[HSE06 on r2SCAN geometries] amorphous mixed oxide of indium, gallium and zinc in the atomic proportions 1:2:1, O atom (neighbours Ga at 1.81 Å (which has 3 O), In at 2.07 Å (5 O), Zn at 2.07 Å (4 O); 4.4 Å from the defect) at an O vacancy holding one H (charge 0; as H on metal; the missing O was bonded to 1 In, 1 Ga and 1 Zn; nearest metals Ga at 1.8 Å, In at 2.1 Å, Zn at 2.5 Å, Ga at 2.9 Å and Zn at 3.1 Å) (remark: a learned potential made the glass; it may ionize in a larger cell; this form is never the stable one in HSE06): s-orbital spin population in the atom's PAW sphere = 0.004 electrons, p-electron spin moment of the atom within its PAW sphere = 0.048 electrons
[HSE06 on r2SCAN geometries] amorphous mixed oxide of indium, gallium and zinc in the atomic proportions 1:3:2, Ga atom (neighbours O at 1.83, 1.87 and 1.87 Å; nearest metal Ga at 2.88 Å; 1.87 Å from the defect) with the most spin in its sphere at an O vacancy holding one H (charge 0; as H on metal; the missing O was bonded to 1 In and 2 Ga; nearest metals Ga at 1.6 Å, Ga at 1.9 Å, In at 2.5 Å, Zn at 3.3 Å and In at 3.5 Å) (remark: a learned potential made the glass; it may ionize in a larger cell; this form is never the stable one in HSE06): s-orbital spin population in the atom's PAW sphere = 0.129 electrons, p-electron spin moment of the atom within its PAW sphere = 0.111 electrons, d contribution to the atomic spin moment inside the PAW sphere = 0.007 electrons
[HSE06 on r2SCAN geometries] amorphous form of InGaZnO₄, H atom (neighbours Zn at 1.72 Å (which has 4 O), In at 2.13 Å (6 O); nearest O at 2.17 and 2.52 Å) with the most spin in its sphere at interstitial H (charge 0; as H on metal; nearest metals Zn at 1.7 Å, In at 2.1 Å, In at 2.7 Å, In at 3.1 Å and Ga at 3.3 Å) (remark: a learned potential made the glass; the structure isn't a minimum in HSE06; this form is never the stable one in HSE06): s-orbital spin population in the atom's PAW sphere = 0.225 electrons
[HSE06 on r2SCAN geometries] a-GaZnO (Ga:Zn = 1:5), O atom (neighbours Ga at 1.81 Å (which has 4 O), Zn at 1.90 Å (4 O), Zn at 1.95 Å (3 O); 2.83 Å from the defect) at an O vacancy (charge +1; the missing O was bonded to 1 Ga and 3 Zn; nearest metals Zn at 1.4 Å, Zn at 2.1 Å, Zn at 2.2 Å, Ga at 2.3 Å and Zn at 3.4 Å) (remark: a learned potential made the glass; this form is never the stable one in HSE06): s-orbital spin population in the atom's PAW sphere = 0.005 electrons, p-electron spin moment of the atom within its PAW sphere = 0.039 electrons
[LAK on r2SCAN geometries] a-InGaO (In:Ga = 1:1), Ga atom (neighbours O at 1.85, 1.85, 1.93 and 1.96 Å; nearest metal In at 3.05 Å; 1.97 Å from the defect) at an O vacancy holding one H (charge 0; as H on metal; the missing O was bonded to 1 In and 2 Ga; nearest metals In at 1.6 Å, Ga at 2.0 Å, Ga at 2.7 Å, Ga at 3.5 Å and In at 3.7 Å) (remark: a learned potential made the glass; this form is never the stable one in HSE06): s-orbital spin population in the atom's PAW sphere = 0.004 electrons, p-electron spin moment of the atom within its PAW sphere = 0.017 electrons, d contribution to the atomic spin moment inside the PAW sphere = 0.012 electrons
[r2SCAN] a-InZnO (In:Zn = 1:1), Zn atom (neighbours O at 1.87, 1.90, 2.11 and 2.37 Å; nearest metal In at 3.15 Å; 1.92 Å from the defect) at an O vacancy (charge +1; the missing O was bonded to 1 In and 3 Zn; nearest metals In at 1.8 Å, Zn at 1.9 Å, Zn at 2.2 Å, Zn at 2.6 Å and Zn at 3.3 Å) (remark: a learned potential made the glass; it may ionize in a larger cell; this form is never the stable one in HSE06): s-orbital spin population in the atom's PAW sphere = 0.003 electrons, p-electron spin moment of the atom within its PAW sphere = 0.010 electrons, d contribution to the atomic spin moment inside the PAW sphere = 0.012 electrons
[LAK on r2SCAN geometries] amorphous mixed oxide of indium, gallium and zinc in the atomic proportions 10:1:1, In atom (neighbours O at 2.04, 2.07, 2.11 and 2.14 Å; nearest metal Ga at 3.26 Å; 2.46 Å from the defect) at an O vacancy (charge +1; the missing O was bonded to 3 In and 1 Ga; nearest metals Ga at 1.9 Å, In at 2.3 Å, In at 2.5 Å, In at 2.8 Å and In at 3.5 Å) (remark: a learned potential made the glass; this form is never the stable one in HSE06): s-orbital spin population in the atom's PAW sphere = 0.003 electrons, p-electron spin moment of the atom within its PAW sphere = 0.004 electrons, d contribution to the atomic spin moment inside the PAW sphere = 0.005 electrons
[LAK on r2SCAN geometries] amorphous mixed oxide of indium, gallium and zinc in the atomic proportions 1:1:4, O atom (neighbours Ga at 1.81 Å (which has 3 O), Zn at 2.02 Å (5 O), In at 2.14 Å (5 O); 2.98 Å from the defect) at an O vacancy (charge +1; the missing O was bonded to 2 Ga and 1 Zn; nearest metals Ga at 1.6 Å, Zn at 1.8 Å, Ga at 2.0 Å, Ga at 3.3 Å and Ga at 3.4 Å) (remark: a learned potential made the glass; it may ionize in a larger cell; this form is never the stable one in HSE06): s-orbital spin population in the atom's PAW sphere = 0.004 electrons, p-electron spin moment of the atom within its PAW sphere = 0.062 electrons
[r2SCAN] amorphous mixed oxide of indium, gallium and zinc in the atomic proportions 1:3:6, O atom (neighbours Zn at 1.91 Å (which has 3 O), Zn at 1.97 Å (4 O), Zn at 2.17 Å (4 O), In at 2.18 Å (5 O); 1.92 Å from the defect) at an O vacancy holding one H (charge 0; as H on metal; the missing O was bonded to 1 In and 2 Zn; nearest metals Zn at 1.8 Å, In at 2.2 Å, Zn at 2.5 Å, Zn at 2.8 Å and Zn at 3.0 Å) (remark: a learned potential made the glass; it may ionize in a larger cell; this form is never the stable one in HSE06): s-orbital spin population in the atom's PAW sphere = 0.009 electrons, p-electron spin moment of the atom within its PAW sphere = 0.075 electrons
[r2SCAN] a-GaZnO (Ga:Zn = 1:1), Ga atom (neighbours O at 1.82, 1.83 and 1.88 Å; nearest metal Zn at 2.63 Å; 2.72 Å from the defect) with the most spin in its sphere at an O vacancy holding one H (charge 0; as H on metal; the missing O was bonded to 1 Ga and 2 Zn; nearest metals Zn at 1.5 Å, Zn at 2.1 Å, Ga at 2.7 Å, Ga at 3.0 Å and Ga at 3.4 Å) (remark: a learned potential made the glass; this form is never the stable one in HSE06): s-orbital spin population in the atom's PAW sphere = 0.087 electrons, p-electron spin moment of the atom within its PAW sphere = 0.103 electrons, d contribution to the atomic spin moment inside the PAW sphere = 0.013 electrons
[LAK on r2SCAN geometries] a-InZnO (In:Zn = 1:3), Zn atom (neighbours O at 2.00, 2.01, 2.05 and 2.08 Å; H at 1.68 Å; nearest metal Zn at 2.80 Å; 1.68 Å from the defect) at interstitial H (charge 0; as H on metal; nearest metals Zn at 1.7 Å, Zn at 2.0 Å, Zn at 2.2 Å, Zn at 2.7 Å and Zn at 2.8 Å) (remark: a learned potential made the glass; the structure isn't a minimum in HSE06; this form is never the stable one in HSE06): s-orbital spin population in the atom's PAW sphere = -0.001 electrons, p-electron spin moment of the atom within its PAW sphere = 0.013 electrons, d contribution to the atomic spin moment inside the PAW sphere = 0.067 electrons
[LAK on r2SCAN geometries] amorphous form of Ga₂O₃, Ga atom (neighbours O at 1.81, 1.86, 1.87 and 1.89 Å; nearest metal Ga at 2.93 Å; 4.45 Å from the defect) at an O vacancy (charge +1; the missing O was bonded to 3 Ga; nearest metals Ga at 1.7 Å, Ga at 1.7 Å, Ga at 2.5 Å, Ga at 3.1 Å and Ga at 3.1 Å) (remark: a learned potential made the glass; this form is never the stable one in HSE06): s-orbital spin population in the atom's PAW sphere = 0.002 electrons, p-electron spin moment of the atom within its PAW sphere = 0.002 electrons, d contribution to the atomic spin moment inside the PAW sphere = 0.000 electrons
[LAK on r2SCAN geometries] a-InGaO (In:Ga = 1:2), O atom (neighbours Ga at 1.82 Å (which has 4 O), Ga at 1.98 Å (5 O), In at 2.11 Å (5 O); 2.43 Å from the defect) at an O vacancy (charge +1; the missing O was bonded to 1 In and 2 Ga; nearest metals Ga at 1.8 Å, Ga at 2.0 Å, In at 2.3 Å, In at 3.3 Å and Ga at 3.5 Å) (remark: a learned potential made the glass; it may ionize in a larger cell; this form is never the stable one in HSE06): s-orbital spin population in the atom's PAW sphere = 0.009 electrons, p-electron spin moment of the atom within its PAW sphere = 0.044 electrons
[HSE06 on r2SCAN geometries] a-InGaO (In:Ga = 1:5), Ga atom (neighbours O at 1.88, 1.89, 1.89, 1.93 and 2.06 Å; nearest metal Ga at 2.97 Å; 4.84 Å from the defect) at an O vacancy (charge +1; the missing O was bonded to 3 Ga; nearest metals Ga at 1.8 Å, Ga at 2.2 Å, Ga at 2.4 Å, Ga at 3.4 Å and Ga at 3.5 Å) (remark: a learned potential made the glass; this form is never the stable one in HSE06): s-orbital spin population in the atom's PAW sphere = 0.001 electrons, p-electron spin moment of the atom within its PAW sphere = 0.001 electrons, d contribution to the atomic spin moment inside the PAW sphere = 0.001 electrons
[r2SCAN] amorphous mixed oxide of indium, gallium and zinc in the atomic proportions 4:1:1, In atom (neighbours O at 2.09, 2.10, 2.16, 2.17 and 2.18 Å; nearest metal Zn at 2.94 Å; 3.63 Å from the defect) at interstitial H (charge 0; as H on metal; nearest metals Zn at 1.7 Å, In at 2.5 Å, In at 2.7 Å, Zn at 2.9 Å and In at 3.1 Å) (remark: a learned potential made the glass; the structure isn't a minimum in HSE06; this form is never the stable one in HSE06): s-orbital spin population in the atom's PAW sphere = -0.001 electrons, p-electron spin moment of the atom within its PAW sphere = -0.001 electrons, d contribution to the atomic spin moment inside the PAW sphere = 0.000 electrons
[r2SCAN] a-GaZnO (Ga:Zn = 2:1), Ga atom (neighbours O at 1.85, 1.90, 1.94, 1.97 and 2.08 Å; nearest metal Ga at 2.91 Å; 5.39 Å from the defect) at an O vacancy (charge +1; the missing O was bonded to 2 Ga and 2 Zn; nearest metals Ga at 2.2 Å, Ga at 2.3 Å, Zn at 2.4 Å, Zn at 2.6 Å and Ga at 3.5 Å) (remark: a learned potential made the glass; this form is never the stable one in HSE06): s-orbital spin population in the atom's PAW sphere = 0.002 electrons, p-electron spin moment of the atom within its PAW sphere = 0.002 electrons, d contribution to the atomic spin moment inside the PAW sphere = 0.000 electrons
[LAK on r2SCAN geometries] a-GaZnO (Ga:Zn = 1:2), Zn atom (neighbours O at 1.90, 1.92 and 1.93 Å; nearest metal Zn at 2.94 Å; 2.36 Å from the defect) at an O vacancy (charge +1; the missing O was bonded to 4 Zn; nearest metals Zn at 1.8 Å, Zn at 2.4 Å, Zn at 2.5 Å, Zn at 2.5 Å and Ga at 3.2 Å) (remark: a learned potential made the glass; this form is never the stable one in HSE06): s-orbital spin population in the atom's PAW sphere = 0.005 electrons, p-electron spin moment of the atom within its PAW sphere = 0.016 electrons, d contribution to the atomic spin moment inside the PAW sphere = 0.017 electrons
[HSE06 on r2SCAN geometries] amorphous mixed oxide of indium, gallium and zinc in the atomic proportions 2:1:1, O atom (neighbours Ga at 1.88 Å (which has 3 O), In at 2.15 Å (6 O), In at 2.16 Å (5 O); 2.87 Å from the defect) at an O vacancy (charge +1; the missing O was bonded to 1 In and 2 Ga; nearest metals Ga at 1.8 Å, In at 2.0 Å, Ga at 2.2 Å, Zn at 3.4 Å and In at 3.6 Å) (remark: a learned potential made the glass; this form is never the stable one in HSE06): s-orbital spin population in the atom's PAW sphere = 0.006 electrons, p-electron spin moment of the atom within its PAW sphere = 0.037 electrons
[HSE06 on r2SCAN geometries] a-InZnO (In:Zn = 5:1), In atom (neighbours O at 2.15, 2.18, 2.19, 2.23, 2.29 and 2.45 Å; nearest metal Zn at 3.09 Å; 4.93 Å from the defect) at an O vacancy (charge +1; the missing O was bonded to 3 In; nearest metals In at 1.8 Å, In at 2.0 Å, In at 2.2 Å, In at 3.6 Å and In at 3.6 Å) (remark: a learned potential made the glass; this form is never the stable one in HSE06): s-orbital spin population in the atom's PAW sphere = 0.001 electrons, p-electron spin moment of the atom within its PAW sphere = 0.001 electrons, d contribution to the atomic spin moment inside the PAW sphere = 0.001 electrons
[HSE06 on r2SCAN geometries] amorphous mixed oxide of indium, gallium and zinc in the atomic proportions 2:3:1, Zn atom (neighbours O at 1.91, 1.97, 2.03, 2.09 and 2.47 Å; nearest metal In at 2.91 Å; 4.85 Å from the defect) at an O vacancy (charge +1; the missing O was bonded to 2 In and 1 Ga; nearest metals In at 1.7 Å, Ga at 1.8 Å, In at 2.5 Å, Ga at 2.9 Å and Zn at 3.0 Å) (remark: a learned potential made the glass; this form is never the stable one in HSE06): s-orbital spin population in the atom's PAW sphere = 0.003 electrons, p-electron spin moment of the atom within its PAW sphere = 0.003 electrons, d contribution to the atomic spin moment inside the PAW sphere = 0.001 electrons
[r2SCAN] amorphous mixed oxide of indium, gallium and zinc in the atomic proportions 1:4:1, O atom (neighbours Ga at 1.87 Å (which has 4 O), In at 2.11 Å (3 O), In at 2.17 Å (5 O); 3.24 Å from the defect) at an O vacancy (charge +1; the missing O was bonded to 1 In and 2 Ga; nearest metals In at 1.6 Å, Ga at 2.6 Å, Ga at 3.1 Å, Zn at 3.3 Å and Ga at 3.4 Å) (remark: a learned potential made the glass; this form is never the stable one in HSE06): s-orbital spin population in the atom's PAW sphere = 0.007 electrons, p-electron spin moment of the atom within its PAW sphere = 0.040 electrons
[HSE06 on r2SCAN geometries] amorphous form of In₂O₃, In atom (neighbours O at 2.05, 2.08, 2.12 and 2.33 Å; nearest metal In at 3.26 Å; 2.1 Å from the defect) with the most spin in its sphere at an O vacancy holding one H (charge 0; as H on metal; the missing O was bonded to 3 In; nearest metals In at 1.6 Å, In at 2.1 Å, In at 2.4 Å, In at 3.1 Å and In at 3.8 Å) (remark: a learned potential made the glass; this form is never the stable one in HSE06): s-orbital spin population in the atom's PAW sphere = 0.062 electrons, p-electron spin moment of the atom within its PAW sphere = 0.058 electrons, d contribution to the atomic spin moment inside the PAW sphere = 0.009 electrons
[r2SCAN] a-GaZnO (Ga:Zn = 5:1), Ga atom (neighbours O at 1.83, 1.83 and 1.89 Å; nearest metal Ga at 3.03 Å; 1.91 Å from the defect) with the most spin in its sphere at an O vacancy (charge +1; the missing O was bonded to 3 Ga; nearest metals Ga at 1.8 Å, Ga at 1.9 Å, Ga at 2.5 Å, Zn at 3.1 Å and Ga at 3.4 Å) (remark: a learned potential made the glass; this form is never the stable one in HSE06): s-orbital spin population in the atom's PAW sphere = 0.100 electrons, p-electron spin moment of the atom within its PAW sphere = 0.104 electrons, d contribution to the atomic spin moment inside the PAW sphere = 0.007 electrons
[r2SCAN] amorphous mixed oxide of indium, gallium and zinc in the atomic proportions 1:1:2, Ga atom (neighbours O at 1.83, 1.83 and 1.85 Å; nearest metal Zn at 2.88 Å; 1.82 Å from the defect) with the most spin in its sphere at an O vacancy (charge +1; the missing O was bonded to 1 In and 2 Ga; nearest metals Ga at 1.8 Å, Ga at 1.8 Å, In at 2.3 Å, Zn at 3.1 Å and Ga at 3.4 Å) (remark: a learned potential made the glass; this form is never the stable one in HSE06): s-orbital spin population in the atom's PAW sphere = 0.046 electrons, p-electron spin moment of the atom within its PAW sphere = 0.068 electrons, d contribution to the atomic spin moment inside the PAW sphere = 0.012 electrons
[HSE06 on r2SCAN geometries] amorphous mixed oxide of indium, gallium and zinc in the atomic proportions 5:1:6, In atom (neighbours O at 2.09, 2.10, 2.12, 2.15 and 2.28 Å; nearest metal Zn at 3.01 Å; 4.16 Å from the defect) at interstitial H (charge 0; as H on metal; nearest metals Zn at 1.8 Å, Zn at 1.9 Å, In at 2.1 Å, Zn at 2.1 Å and In at 3.2 Å) (remark: a learned potential made the glass; the structure isn't a minimum in HSE06; this form is never the stable one in HSE06): s-orbital spin population in the atom's PAW sphere = -0.002 electrons, p-electron spin moment of the atom within its PAW sphere = 0.002 electrons, d contribution to the atomic spin moment inside the PAW sphere = 0.003 electrons
[LAK on r2SCAN geometries] a-InZnO (In:Zn = 1:5), Zn atom (neighbours O at 1.95, 2.01, 2.03 and 2.15 Å; nearest metal Zn at 2.79 Å; 3.93 Å from the defect) at interstitial H (charge 0; as H on metal; nearest metals Zn at 1.7 Å, Zn at 1.7 Å, Zn at 2.4 Å, Zn at 2.7 Å and Zn at 2.8 Å) (remark: a learned potential made the glass; this form is never the stable one in HSE06): s-orbital spin population in the atom's PAW sphere = -0.002 electrons, p-electron spin moment of the atom within its PAW sphere = 0.000 electrons, d contribution to the atomic spin moment inside the PAW sphere = 0.007 electrons
[LAK on r2SCAN geometries] a-InGaO (In:Ga = 2:1), Ga atom (neighbours O at 1.84, 1.88 and 1.89 Å; nearest metal Ga at 3.13 Å; 1.81 Å from the defect) with the most spin in its sphere at an O vacancy (charge +1; the missing O was bonded to 2 In and 2 Ga; nearest metals Ga at 1.8 Å, In at 2.5 Å, Ga at 2.6 Å, In at 2.8 Å and Ga at 3.4 Å) (remark: a learned potential made the glass; it may ionize in a larger cell; this form is never the stable one in HSE06): s-orbital spin population in the atom's PAW sphere = 0.135 electrons, p-electron spin moment of the atom within its PAW sphere = 0.109 electrons, d contribution to the atomic spin moment inside the PAW sphere = 0.003 electrons